Calculated properties

| Formula | Symmetry | System | experiment | Functional | Result |
|---|---|---|---|---|---|
| CuNi₂Zr₂ | C2/c | - | - | r²SCAN | mean distance from the Ni site to its 10 nearest neighbours 2.642 Å |
| Na₂BeGeS₄ | I-4 | - | - | HSE | density 2.548 g/cm³; mean distance to the nearest neighbour 2.295 Å; lattice constant a 6.194 Å; lattice constant c 8.694 Å; mean distance from the Na site to its 4 nearest neighbours 2.785 Å |
| FeSrN₂ | Cmce | +0.75% (100) biaxial strain | - | r²SCAN+rVV10 | density of states within about 0.4 eV of the Fermi level 0.607 states/eV per atom |
| KNp2Te6 | Immm | - | - | SevenNet-l3i5 (machine-learned potential) | formation energy -0.6 eV/atom |
| Ru₃Ba₂O₈ | C2/m | - | - | GGA-PBEsol | density of states within about 0.4 eV of the Fermi level 0.663 states/eV per atom |
| CrCu₂GeSe₄ | Pmn2₁ | - | - | HSE | largest spin moment on one atom 3.673 μB |
| C₆H₁₄AgN₄O₁₂ | P-1 | - | - | r²SCAN+D3(BJ) | volume 9 Å³/atom |
| HfSnSe2Te2 | Pm | -1% biaxial strain in the (001) plane | - | rev-vdW-DF2 | density of states within about 0.4 eV of the Fermi level 0.345 states/eV per atom; energy relative to the unstrained cell 1.738 meV/atom; mean in-plane stress, positive in tension -0.944 GPa |
| ZnO | R3m | -2% (10-10) biaxial strain | unstrained ZnO (wurtzite, P63mc): hole mass 0.59 m_e | r²SCAN | hole mass (harmonic mean over directions) 0.567 m_e; energy relative to the unstrained cell 5.541 meV/atom; mean in-plane stress, positive in tension -3.703 GPa |
| C₆F₈O₄ | P-1 | uniaxial [100] strain of +1.5% | - | HSE06+D3 | calculated band gap 4.5 eV |
| Ag₂CsOCl | P4/mmm | - | - | GGA-PBEsol | density 5.646 g/cm³; mean distance to the nearest neighbour 2.543 Å; lattice constant a 4.363 Å; lattice constant c 6.182 Å; mean distance from the Ag site to its 2 nearest neighbours 2.181 Å |
| Hf3Zr3RuBi2 | P-62m | - | - | LDA | density of states within about 0.2 eV of the Fermi level 0.949 states/eV per atom |
| AuYTe₂ | R-3m | - | - | PET-MAD-S 1.6 (machine-learned potential) | formation energy -0.9 eV/atom |
| UNTe | P4/nmm | - | - | HSEsol | largest spin moment on one atom 0.972 μB |
| C₁₂H₁₀N₂Te₂ | P1 | under 1.5 GPa | - | r²SCAN+D3(BJ) | volume 11 Å³/atom |
| Al₆W₂Mo | C222 | - | - | HSE | calculated band gap 0.0 eV |